DFT results

When LaN3O3SrTa2 (P1) is calculated with the study of doping limits (r²SCAN+rVV10, against HSE06's band edges), the n-type doping limit below the conduction-band bottom is 0.49 eV and the p-type doping limit above the valence-band top is 1.48 eV.
We ran the study of doping limits (r²SCAN, against HSE06's band edges) on wurtzite zinc telluride (P6_3mc) and found that its n-type doping limit below the conduction-band bottom is 0.42 eV and its p-type doping limit above the valence-band top is -0.70 eV.
When Ho9NaO26Si6 (P3) is calculated with the study of doping limits (r²SCAN, against HSE06's band edges), the n-type doping limit below the conduction-band bottom is 2.21 eV and the p-type doping limit above the valence-band top is 2.03 eV.
We ran the study of doping limits (r²SCAN+rVV10, against HSE06's band edges) on B2Li2Se5 (C2/c) and found that its n-type doping limit below the conduction-band bottom is 1.13 eV, its p-type doping limit above the valence-band top is 0.03 eV and its higher doping limit is 1.13 eV.
When O20SnTi9 (C2/m) is calculated with the study of doping limits (r²SCAN, against HSE06's band edges), the n-type doping limit below the conduction-band bottom is 0.20 eV and the p-type doping limit above the valence-band top is 1.43 eV.
We ran the study of doping limits (r²SCAN, against HSE06's band edges) on BiCaO3 (R3) and found that its n-type doping limit below the conduction-band bottom is 1.63 eV and its p-type doping limit above the valence-band top is 0.96 eV.
When wurtzite-derived N4WZn3 is calculated with the study of doping limits (r²SCAN, against HSE06's band edges), the n-type doping limit below the conduction-band bottom is 0.49 eV and the p-type doping limit above the valence-band top is 0.93 eV.
When Cd5SSe4 (P3m1) is calculated with the study of doping limits (r²SCAN+rVV10, against HSE06's band edges), the n-type doping limit below the conduction-band bottom is -0.79 eV, the p-type doping limit above the valence-band top is -0.23 eV and the lower doping limit is -0.79 eV.
We ran the study of doping limits (r²SCAN, against HSE06's band edges) on WZ aluminium arsenide and found that its n-type doping limit below the conduction-band bottom is -0.16 eV and its p-type doping limit above the valence-band top is -0.58 eV.
We ran the study of doping limits (r²SCAN+rVV10, against HSE06's band edges) on Se4SnZr (P-3m1) and found that its n-type doping limit below the conduction-band bottom is -0.41 eV.
When BaMg2P2 (P-3m1) is calculated with the study of doping limits (r²SCAN, against HSE06's band edges), the n-type doping limit below the conduction-band bottom is -0.86 eV and the p-type doping limit above the valence-band top is 0.20 eV.
We ran the study of doping limits (r²SCAN, against HSE06's band edges) on CaCuO4V (Cmcm) and found that its n-type doping limit below the conduction-band bottom is 1.52 eV.